First-principles data

We ran r²SCAN on r²SCAN+rVV10 geometries on a Si atom (in a molecule with no bond to the surface; bonded to N and 3 C) of intact adsorbed SiMe3(NMe2) on H-covered Ru(0001) (θ = 1 ML, fcc sites) (surface coverage 0.99 nm⁻²) and found that its atoms-in-molecules (AIM) charge on Si in the ground state is 2.86 e.
When an In atom (bonded to 6 O at 2.10 to 2.62 Å) in amorphous In-Ga oxide (In:Ga = 1:5) (defect-free, quenched sample 5) is calculated with r²SCAN with semicore states (remark: such values missed their lab check, which had only other elements; a learned potential made the glass), the ¹¹⁵In nuclear quadrupole coupling constant (C_Q) is 250 MHz.
When antisite disorder in PtAl2 (Fm-3m) (long-range order parameter 0.00, where 1 is ordered and 0 random) is calculated with PBEsol (remark: the lattice partly rebuilt itself on relaxing; a cell changed shape, which a film might not allow), the shortest Pt–Pt distance is 2.71 Å, the smallest separation between any platinum atom and its nearest aluminum neighbour is 2.38 Å and the shortest Al–Al distance is 2.53 Å.
We ran r²SCAN on a Ga atom (with a share of the trapped electrons; neighbours O at 1.85, 1.88 and 1.97 Å; nearest metal Ga at 2.65 Å; 1.42 Å from the defect) at an O vacancy (charge 0; the missing O was bonded to 2 Ga and 1 Zn; nearest metals Ga at 1.4 Å, Ga at 1.5 Å, Zn at 2.1 Å, Zn at 3.1 Å and Ga at 3.1 Å) in amorphous oxide of Ga and Zn in the atomic ratio 2:1 (remark: such values missed their lab check; a learned potential made the glass) and found that its gallium-71 quadrupolar coupling C_Q is 21.5 MHz and its electric-field-gradient (EFG) asymmetry η is 0.18.
When Si2H6 adsorbed on Si-terminated IrSi(011) (axes b < a < c) precovered with 4.4 PF3 per nm² (surface cell area 1.57 nm²) is calculated with RPBE//rev-vdW-DF2 (remark: the same calculation in rev-vdW-DF2 missed its lab check on clean surfaces), the adsorption energy (negative values indicate binding) is 0.17 eV.
We ran rev-vdW-DF2 on NH2NH adsorbed on Pt(111) (remark: this method missed its lab check) and found that its formation energy (reference species: NH₃(g), H₂(g)) is 0.79 eV.
We ran rev-vdW-DF2 on an ordered monolayer of the phosphonic acid C10H6F17O3P (R-PO(OH)2 → RPO3H* + ½ H2, R = 1H,1H,2H,2H-perfluorodecyl) on unmodified titanium (0001) (remark: not checked against measurements; r2SCAN+rVV10's magnetism here may be an artefact; a small difference, which magnifies errors; at one density or more, a packing that reacted further is lower, so the layer may not last; at one density or more, without spin, though the layer may be magnetic) and found that its ΔE_rxn per additional molecule for a coverage change from 2.25 to 2.69 nm⁻² (exothermic if negative) is -4.3 eV.
When an isolated 3.02 nm thick (0001) slab of MoP (P6̄m2) (conduction along [112̄0] at 300 K, ordered array of 5.5 nitrogen adatoms per nm² on the upper face of 19 atomic layers ending in molybdenum on both sides) is calculated with PBEsol + non-self-consistent spin-orbit coupling on rescaled r²SCAN geometries (remark: not checked against measurements), the width-normalised Sharvin conductance GSh/W is 19.9 G₀/nm, the specific ballistic conductance Gb/A is 0.515 ×10¹⁵ S/m², the ballistic conductance per area normalized to the bulk value is 0.820, the conductivity relative to bulk at the same constant relaxation time is 0.527 and the ballistic conductance ratio G/G_clean (same crystallographic direction) is 0.835.
When Zn on Zr's site in monoclinic ZrO2 (P21/c) (net spin 0 μB at charge 0 and 1 μB at charge -1) is calculated with HISS (remark: one charge is never the lowest (negative U); one vibration describes it poorly; from an extrapolated curve; such values missed their lab check), the Huang–Rhys factor in charge state 0, starting from the geometry of charge state -1 is 45 and the Huang–Rhys factor in charge state -1, starting from the geometry of charge state 0 is 150.
When the recoil ejection of Al from the surface of rearranged form of amorphous Al2O3 with F (kick along the outward normal to the Al atom, which has 3 Al-O and 1 Al-F bonds to the surface and lies 2.74 Å below the highest atom, 1.11 nm² cell at 0 K) is calculated with r²SCAN molecular dynamics (remark: not checked against measurements; it probably comes clear as an ion, and the cost of making it neutral is counted; a learned potential made the glass; from the kinematics of one elastic head-on hit from behind, so not a sputtering threshold), the He ion energy at which the maximum energy transfer equals the threshold recoil energy is 44.9 eV, the Ne ion energy at which the maximum energy transfer equals the threshold recoil energy is 20.6 eV, the Ar ion energy at which the maximum energy transfer equals the threshold recoil energy is 21.0 eV, the Kr ion energy at which the maximum energy transfer equals the threshold recoil energy is 27.4 eV, the Xe ion energy at which the maximum energy transfer equals the threshold recoil energy is 35.7 eV and the electron energy at which the maximum energy transfer T_max equals the threshold recoil energy is 207 keV.
When the gas-phase proton-transfer reaction Hf(CH₃O)₃I + HI → Hf(CH₃O)₂I₂ + CH₃OH is calculated with ωB97X-D3(BJ), the singlet TS entropy relative to isolated reactants (T = 298 K, p = 1 bar) is -155.6 J/(mol K) and the ZPVE term in the enthalpy barrier for the singlet channel with respect to infinitely separated reactants is 2.6 kJ mol⁻¹.
We ran r²SCAN+rVV10 on the band of the torsion of NH2 bonded to Si (mixed with the wag of NH2 bonded to Si; bend of NH bonded to two Si; one mode per cell) at the reacting site after the step N-HfCl(NH2)2* + NH3 → N-Hf(NH2)3* + HCl (earlier: HfCl4 binds at N-H and loses Cl as HCl, then NH3 replaces the grafted group's Cl with NH2, releasing HCl (twice)) on β-Si₃N₄(0001) with surface densities of 6.0 nm⁻² for NH₂ and 6.0 nm⁻² for NH (cell area 1.5 nm²) (remark: the product may have lower forms; less sure, as it couples to atoms that were held) and found that its fraction of the band's vibrational character from the assigned motion is 37 %.
We ran PBEsol on HSE06 geometries on mercury substituting for silicon in 4H-SiC (P6₃mc) (4H polytype, charge 0, spin 1, on the hexagonal site of Si, about Cs symmetry, nucleus: Si with 4 C at 1.85 to 1.89 Å, 1.85 Å from the atom with the most spin, mean of 4 alike) (remark: the isotropic part lacks core polarization) and found that its Fermi-contact hyperfine coupling a for silicon-29 is 5.92 MHz and its silicon-29 dipolar hyperfine coupling constant (A∥ − A_iso)/2 is -0.16 MHz.
We ran r²SCAN on rhenium substituting for gallium in β-Ga₂O₃ (4-fold O-coordinated Ga site, mean distance 1.84 Å, total magnetic moment 0 μB for q = +4 and 1 μB for q = +3, metastable configuration for q = +3) (remark: one vibration describes it poorly; from an extrapolated curve; such barriers missed their lab check, and real ones can be far lower) and found that its classical e⁻ capture barrier (CCD curve crossing, q_initial = +4) is 0.76 eV.
We ran RPBE//r²SCAN+rVV10 on the etch step (*Ge)(*Si)Ge(OH)2 + H2O(g) → (*Ge)Ge(OH)3 + *SiH (H2O breaking the Ge-Si back bond; once the site has reacted with 1 H2O) on Si₀.₅Ge₀.₅(100)-2×1 with one H saturating the dangling bond of each dimer atom (Ge site (starting bonds O 1.79, O 1.80, Si 2.40, Ge 2.44 Å) whose 2.40 Å bond is broken, cell area 1.22 nm²) (remark: not checked against measurements; one random arrangement of the alloy) and found that its E_ads = E(surface + reactant) − E(surface) − E(reactant) is -0.19 eV and its energy change on forming the product from the separated reactants is 0.44 eV.
We ran HSE06 on wurtzite AlN with In on 8.33% of the cation sites and Gd on 8.33% of the cation sites (stress-free, one quasi-random Al40In4Gd4N48 cell) (remark: the same calculation in r2SCAN+rVV10 missed its lab check) and found that its thickness-mode electromechanical coupling coefficient kt² is 6.8 %.
We ran ωB97X-D3(BJ) on the reactant complex of the gas-phase abstraction Ru(CH2CHCHCH2)(PhEt) + F → Ru(cyclo[C(CHCH3)CHCHCHCHCH])(CH2CHCHCH2) + HF (doublet; PhEt: ethylbenzene) and found that its ΔS with respect to the free reactants at 298 K and 1 bar is -92.1 J/(mol K), its Ru···F separation in the additional bonding contact between the reactants is 1.94 Å, its MBO(Ru–F) for the additional bond between reactants 1 and 2 is 0.57, its Hirshfeld charge of the first reactant fragment is 0.37 e and its spin density summed over the first reactant's atoms is 0.95.
We ran r²SCAN on the Ta-S pair (Ta on Cu's site and S on Cu's site) in Cu (Fm-3m) (108-site supercell, 5.06 Å apart, on lattice sites 5.05 Å apart, sharing 1 host neighbour) and found that its relaxation volume change ΔV_rel on pairing is 0.0 Å3, its maximum displacement d_max of the host atoms is 0.07 Å, its Bader charge on Ta is 1.17 e, its shortest Ta-Cu interatomic distance is 2.58 Å, its displacement of Ta from the ideal lattice site is 0.01 Å and its Bader charge on S is -0.76 e.
When a Si atom (bonded to 3 O at 1.61 to 1.72 Å and 1 C at 1.79 Å; 3.0 Å from the defect's centre; 0.4 Å into the amorphous SiO2 from the interface) at Si on C's site (charge +2; 2.6 Å into the 4H-SiC from the interface) in a stack of SiO₂/4H-SiC(112̄0) interface is calculated with PBEsol ΔSCF on HSE06 geometries (remark: atoms' shifts narrowly missed their lab check; one small model of the interface; includes a wider rearrangement of the stack; atoms move off their sites; the frozen core made Si's shifts 12% too large in test molecules; includes this model's interface dipole), the Si 2p CLS, final-state part (ref. mean line inside defect-free 4H-SiC) is 0.52 eV.
We ran RPBE on Mg at the Σ3 (111)[11̄0] symmetric tilt grain boundary in bcc W (GB solute coverage = 1.44 atoms nm⁻²) (remark: the same calculation in r2SCAN missed its lab check) and found that its minimum segregation energy over all sites, relative to the most stable bulk W site (negative if bound) is -0.67 eV.
We ran HSE06 on r²SCAN geometries on the nearest metal to an H on metal at an O vacancy holding two H (charge +2) in amorphous oxide of In and Zn in the atomic ratio 2:1 (remark: such values missed their lab check, which had only other elements; a learned potential made the glass; some sites include a lasting rearrangement of the glass) and found that its 6-site mean of the magnitude of C_Q = eQV_zz/h for In-115 where the atom in question is In is 245 MHz, its smallest ¹¹⁵In NMR quadrupolar coupling magnitude C_Q among 6 sites where the atom in question is indium is 190 MHz, its max. absolute ¹¹⁵In QCC (C_Q, 6 In sites) is 373 MHz and its standard deviation (1σ) of the magnitude of the ¹¹⁵In quadrupolar coupling constant C_Q over 6 In sites is 66 MHz.
When the reaction WF6 → WF5* + F* (dissociative adsorption) on bare AlN(101̄0) surface (0.93 nm² surface cell) is calculated with RPBE//r²SCAN+rVV10 (remark: r2SCAN+rVV10 missed its lab check on barriers; a lower path may exist), the energy barrier measured from the adsorbed state is -0.03 eV and the ΔETS with reactants at infinite separation as reference is -2.32 eV.
We ran r²SCAN on HSE06 geometries on S on Si's site next to interstitial Ni in diamond cubic Si (Fd-3m) (charge +1, spin 1/2, about C1 symmetry, nucleus: Si with 4 Si at 2.35 to 2.37 Å, 4.79 Å from the atom with the most spin) and found that its Voronoi spin population of the atom is 0.024 electrons.
When the gas-phase dissociation Hf(NMe2)(OH)2⁺ → Hf(OH)2 + NMe2⁺ (rearranged) is calculated with ωB97M-V//ωB97X-D3(BJ) (remark: not checked against measurements), the dissociation energy (T = 0 K) is 3.47 eV.
We ran r²SCAN on a vacancy of Sb next to interstitial H in zinc-blende GaSb (F-43m) (charge 0, Cs symmetry, local vibrational mode: the highest of 3, mainly a stretch of Ga-H) and found that its 1D anharmonic fundamental frequency along this mode is 1733 cm-1, its first-overtone band position including anharmonicity is 3374 cm-1, its ν_anh(0→1) with D replacing H is 1253 cm-1, its hydrogen-to-deuterium ratio of anharmonic vibrational wavenumbers is 1.384 and its anharmonic frequency shift relative to the harmonic value is -4.9 %.
When oxygen substituting for phosphorus complexed with magnesium substituting for gallium in 3C-GaP (charge -1, Cs symmetry, local vibrational mode: the highest of 3, shared by the defect's O and Mg) is calculated with r²SCAN, the fraction of the mode's kinetic energy localized on the defect's O atom is 0.74, the fraction of the mode's kinetic energy localized on the defect's Mg atom is 0.22 and the angle of the mode eigenvector to a ⟨111⟩ axis at the defect's oxygen atom is 24 °.
When interstitial O near the interface of Al2O3 on cation-terminated In0.5Ga0.5As(001) (5.8 Å into the amorphous Al2O3 from interface 1, the upper cation-terminated (001) face of In0.5Ga0.5As against Al2O3, bonded to 2 Al + 1 O at charge 0, bonded to 3 Al at charge -2, Fermi level at the VBM of In0.5Ga0.5As, against O2 molecules) is calculated with HISS (remark: one site in one model; not checked against measurements), the formation energy of the defect with charge q = 0 is 1.14 eV.
When the aqueous cleavage of the Si-O bond of SiH(OSiH3)2-OSiH3 (a cluster model of hydrogen silsesquioxane) by HF2⁻ (3 further explicit waters, etchant at 1 mol/L, a second alternative to the lowest path found, associative path) is calculated with ωB97M-V/C-PCM//B3LYP-D4 (remark: this method missed its lab check; rough, as a constrained structure stands in for a saddle), the Gibbs free energy barrier at 25 °C (largest rise from the reactants or any preceding minimum) is 57.5 kJ mol⁻¹.
When a carbon vacancy complexed with substitutional boron in C (Fd3̄m) (net magnetization 0 μB (q = +1), 1 μB (q = 0)) is calculated with HISS (remark: this method missed its lab check), the (1+/0) charge transition level above the VBM is 0.83 eV and the (1+/0) charge transition level below the CBM is 5.19 eV.
We ran HSE06 ΔSCF on an O atom (bonded to 1 Si at 1.60 Å and 1 In at 2.08 Å with an angle of 135°; 2.4 Å from the defect's centre; 0.7 Å into the amorphous SiO2 from the interface) at interstitial H (charge +1; 0.6 Å into the amorphous InGaZnO4 from the interface) in a stack of bilayer model 2 of a-SiO₂ on top of a-InGaZnO₄ (remark: atoms' shifts narrowly missed their lab check; one small model of the interface; atoms move off their sites; includes this model's interface dipole) and found that its core-level shift (CLS) of O 1s from its mean binding energy inside the pristine (defect-free) amorphous InGaZnO₄ is 1.32 eV.
When the reaction Al(C2H5)3* → Al(C2H5)2* + C2H5* on Al-terminated Ni2Al3(10-11) is calculated with optB88-vdW//rev-vdW-DF2 (remark: the same calculation in rev-vdW-DF2 missed its lab check; no saddle, as the path falls straight to the products; a reactant or product has no intact minimum), the top of the proposed energy profile, with the gas-phase reactant as the zero of energy is -1.57 eV.
When the reactant complex of the gas-phase abstraction Ru(cymene)(tmm) + F → Ru(cyclo[C(CH(CH3)2)CHCHC(CH2)CHCH])(tmm) + HF (doublet; cymene: p-cymene, tmm: trimethylenemethane) is calculated with ωB97X-D3(BJ), the ΔS with respect to the free reactants at 298 K and 1 bar is -115.9 J/(mol K), the Ru···F separation in the additional bonding contact between the reactants is 2.02 Å, the MBO(Ru–F) for the additional bond between reactants 1 and 2 is 0.54, the Hirshfeld charge of the first reactant fragment is 0.40 e and the spin density summed over the first reactant's atoms is 0.93.